When GaCdAgTe3 (Cm, monoclinic) is calculated with r2SCAN+rVV10, the density is 5.88 g cm⁻³, the E_hull (compound itself excluded from the hull) is 22 meV atom⁻¹ and the E_coh per atom is 2.86 eV atom⁻¹.